Simulation summary

crystal; case; theory; remark; net Rh growth per cycle (400 °C) [atoms/nm²]
thermal ALD of Rh on Rh(111) from [RhCl(CO)2]2, then H2; doses: 10 Pa for 2 s then 100 Pa for 10 s, with 5 s purges; a mean-field microkinetic model on r2SCAN+rVV10//rev-vdW-DF2 (worse than guessing on published processes); "this model missed its lab check; the model has no sink for the precursor's carbon, so any that stays limits growth; the slab's lower magnetic state isn't used; unlimited, CVD-like growth from an endless supply of gas"; 23